When monoclinic Sr3B2S6 (C2/c) is calculated with r2SCAN, the depth of the hole polaron level is 0.97 eV and the self-trapping energy of the hole polaron is 0.269 eV. When pyrochlore Ca2Ta2O7 is calculated with r²SCAN+rVV10, the depth of the hole polaron level is 1.32 eV and the self-trapping energy of the hole polaron is 0.492 eV.